Compound & Symmetry & Case & Method & Remark & Result \\
\hline
a-SiO2 functionalized with OH at 4.1 groups/nm² & - & C atom (in C4H12N, which has no bond to the surface; bonded to 3 H and C; 2.0 Å below the adsorbate-free surface's top heavy atom) of reacted HNEt2 (turned into C4H12N (with H from the slab, with no bond to the surface)), areal coverage of 0.69 per square nanometer & r²SCAN on r²SCAN+rVV10 geometries & one small patch, and a learned potential made the glass; the surface is metastable, as it has a lower form; other products may be lower & ground-state Bader charge of C -0.05 e; Bader charge on core-ionised C, counting the hole's positive charge -1.15 e; adsorbate Bader electron gain in the core-hole state (overstates charge transfer) 0.08 \\
bare Mo(110) & - & C atom (in C8H24N4Ta; bonded to 3 H and N; one of 8 alike) of the adsorbed product of the step Ta(NMe2)5 → Ta(NMe2)4* + NMe2*, coverage 0.89 per nm² & r²SCAN on r²SCAN+rVV10 geometries & the product may have lower forms & ground-state Bader charge of C 0.32 e; full span of initial-state C 1s XPS shifts within the set of like atoms (highest − lowest) 0.34 eV \\
β-Si3N4(0001) with 6.0 NH2 and 6.0 NH per nm² & - & C atom (in CH5InN; bonded to 3 H and In) of the adsorbed product of the step N-InMe2* + NH3 → N-InMe(NH2)* + CH4 (earlier: InMe3 binds at N-H and loses Me as CH4), coverage 0.67 per nm² & r²SCAN on r²SCAN+rVV10 geometries & the product may have lower forms & ground-state Bader charge of C -0.35 e; Bader charge on core-ionised C, counting the hole's positive charge -1.19 e; adsorbate Bader electron gain in the core-hole state (overstates charge transfer) 0.21 \\
H-covered Ru(0001) (θ = 1 ML, fcc sites) & - & C atom (in C2H3; bonded to 2 H and C, and to Ru of the surface) of reacted C2H2 (turned into C2H3 (with H from the slab, on Ru)), areal coverage of 0.99 per square nanometer & r²SCAN on r²SCAN+rVV10 geometries & other products may be lower & ground-state Bader charge of C -0.12 e; Bader charge on core-ionised C, counting the hole's positive charge -1.19 e; adsorbate Bader electron gain in the core-hole state (overstates charge transfer) 0.83 \\
clean W(110) & - & C atom (in C2H5; bonded to 2 H and C, and to 3 W of the surface; one of 2 alike) of reacted AlEt3 (split into C2H5Al (on W) and 2 × C2H5 (on W)), areal coverage of 0.88 per square nanometer & r²SCAN on r²SCAN+rVV10 geometries & other products may be lower & ground-state Bader charge of C -0.53 e; Bader charge on core-ionised C, counting the hole's positive charge -1.24 e; adsorbate Bader electron gain in the core-hole state (overstates charge transfer) 0.70; full span of initial-state C 1s XPS shifts within the set of like atoms (highest − lowest) 0.14 eV \\
clean RuAl(110) & - & C atom (bonded to O and W, and to 2 Ru and Al of the surface; one of 3 alike) of intact adsorbed W(CO)6, areal coverage of 1.00 per square nanometer & r²SCAN on r²SCAN+rVV10 geometries & at best metastable, as a reacted form is lower & ground-state Bader charge of C 0.26 e; Bader charge on core-ionised C, counting the hole's positive charge -0.40 e; adsorbate Bader electron gain in the core-hole state (overstates charge transfer) 1.07; full span of initial-state C 1s XPS shifts within the set of like atoms (highest − lowest) 0.17 eV \\
amorphous HfO2 with 6.7 OH per nm² & - & C atom (in C11H24HfN3; bonded to 3 H and N; one of 6 alike) of reacted HfCp(NMe2)3 (split into C9H17HfN2 (on O) and C2H7N (with H from the slab, with no bond to the surface)), coverage 0.84 per nm² & r²SCAN on r²SCAN+rVV10 geometries & one small patch, and a learned potential made the glass; other products may be lower & ground-state Bader charge of C 0.35 e; Bader charge on core-ionised C, counting the hole's positive charge -0.75 e; adsorbate Bader electron gain in the core-hole state (overstates charge transfer) 0.08; full span of initial-state C 1s XPS shifts within the set of like atoms (highest − lowest) 0.59 eV \\
bare (0001) surface of α-Al2O3 & - & C atom (bonded to 3 H and S) of intact adsorbed MeSH, areal coverage of 0.73 per square nanometer & r²SCAN on r²SCAN+rVV10 geometries & - & ground-state Bader charge of C -0.15 e; Bader charge on core-ionised C, counting the hole's positive charge -1.12 e; adsorbate Bader electron gain in the core-hole state (overstates charge transfer) 0.13 \\
clean Ir(111) & - & C atom (bonded to 3 H and Si; one of 2 alike) of intact adsorbed SiMe2(NMe2)2, areal coverage of 0.98 per square nanometer & r²SCAN on r²SCAN+rVV10 geometries & - & ground-state Bader charge of C -0.77 e; full span of initial-state C 1s XPS shifts within the set of like atoms (highest − lowest) 0.27 eV \\
clean Cu(111) & - & C atom (bonded to 2 C and S) of intact adsorbed PhSH, areal coverage of 1.14 per square nanometer & r²SCAN on r²SCAN+rVV10 geometries & - & ground-state Bader charge of C -0.30 e; Bader charge on core-ionised C, counting the hole's positive charge -1.27 e; adsorbate Bader electron gain in the core-hole state (overstates charge transfer) 0.73 \\
bare amorphous InGaZnO4 & - & C atom (in CH3AlCl; bonded to 3 H and Al) of reacted AlMe2Cl (split into CH3AlCl (on O) and CH3 (on O)), coverage 0.86 per nm² & r²SCAN on r²SCAN+rVV10 geometries & one small patch, and a learned potential made the glass; other products may be lower & ground-state Bader charge of C -0.72 e; Bader charge on core-ionised C, counting the hole's positive charge -1.35 e; adsorbate Bader electron gain in the core-hole state (overstates charge transfer) 0.09 \\
bare Ge(100) p(2×2) surface with tilted dimers & - & C atom (bonded to O and 2 C, and to Ge of the surface) of intact adsorbed acetylacetone (enol), areal coverage of 0.78 per square nanometer & r²SCAN on r²SCAN+rVV10 geometries & - & ground-state Bader charge of C 0.26 e; Bader charge on core-ionised C, counting the hole's positive charge -0.67 e; adsorbate Bader electron gain in the core-hole state (overstates charge transfer) 0.59 \\
bare NiSi(010), in the setting Pnma, whose b is the shortest axis & - & C atom (bonded to H, N and 2 C; one of 2 alike) of intact adsorbed SiH3(NiPr2), coverage 0.89 per nm² & r²SCAN on r²SCAN+rVV10 geometries & the thin slab distorts; the surface is metastable, as it has a lower form & ground-state Bader charge of C 0.30 e; Bader charge on core-ionised C, counting the hole's positive charge -0.74 e; adsorbate Bader electron gain in the core-hole state (overstates charge transfer) 0.46; full span of initial-state C 1s XPS shifts within the set of like atoms (highest − lowest) 0.07 eV \\
wurtzite AlN & P63mc & C on N's site next to Si on Al's site, charge 0, atom: C with 1 Si at 1.78 Å and 3 Al at 1.93 to 1.95 Å, part of the defect & r²SCAN & - & ground-state Bader charge of C -2.90 e \\
clean TiN(100) & - & C atom (bonded to 2 H, O and C) of intact adsorbed EtOH, areal coverage of 0.86 per square nanometer & r²SCAN on r²SCAN+rVV10 geometries & the hole is probably overscreened in this small cell & Bader charge on core-ionised C, counting the hole's positive charge -0.63 e; adsorbate Bader electron gain in the core-hole state (overstates charge transfer) 0.59 \\
(111)-oriented CoSi2 with a bare surface ending in the atomic planes Si, Co, Si & - & C atom (bonded to H and 2 C; one of 2 alike) of intact adsorbed thiophene, areal coverage of 0.91 per square nanometer & r²SCAN on r²SCAN+rVV10 geometries & - & ground-state Bader charge of C -0.02 e; Bader charge on core-ionised C, counting the hole's positive charge -1.22 e; adsorbate Bader electron gain in the core-hole state (overstates charge transfer) 0.65 \\